We ran DD-r2SCAN on a vacancy of Ti in rutile TiO2 [P42/mnm] (net spin 2 μB at charge 0 and 1 μB at charge -1) (remark: one charge is never the lowest (negative U); one vibration describes it poorly; depends on the cell's size; such values missed their lab check) and found that its 1D effective phonon energy ħΩ, charge 0, 0/-1 CCD is 19 meV, its Huang–Rhys factor S for relaxation in charge state -1 from the geometry of charge state 0 is 53 and its 1D effective phonon energy ħΩ, charge -1, 0/-1 CCD is 27 meV.